Computed values

Within r2SCAN ΔSCF on HSE06 geometries, a Hf atom (bonded to 6 O at 1.93 to 2.23 Å and 1 H at 2.10 Å; bonded to the added H; 1.3 Å into the monoclinic HfO2 from the interface) at interstitial H (charge -1; 0.5 Å into the amorphous SiO2 from the interface) in a stack of m-HfO₂(001) on a-SiO₂ (remark: atoms' shifts narrowly missed their lab check; one small model of the interface; the frozen core made Hf's shifts 21% too large in test molecules) is found to have a Hf 4f core-level shift relative to the same atom in the defect-free structure of -0.99 eV.